Crystal; Case; Theory; Remark; Ea (relative to the adsorbed state) [eV]; ETS relative to separated reactants [eV]; Ea,rev (from adsorbed products) [eV]; Effective energy barrier including the desorption step (largest climb from any state to any later state) [eV]
α-cristobalite SiO2(101) with 4.9 single silanols per nm²; "reaction Hf-O-H* + SiH3(NiPr2) → Hf-O-SiH3* + HNiPr2 (next cycle's ligand exchange; following O-H* + HfCl4 → O-HfCl3* + HCl and then O-HfCl3* + H2O → O-HfCl2(OH)* + HCl and then O-HfCl2(OH)* + H2O → O-HfCl(OH)2* + HCl and then O-HfCl(OH)2* + H2O → O-Hf(OH)3* + HCl; the grafted Hf is bonded to one O and one OH of the surface), 1.63 nm² cell"; ωB97M-V//r²SCAN+rVV10; r2SCAN+rVV10 missed its lab check on barriers; 0.41; -0.43; 1.09; 0.78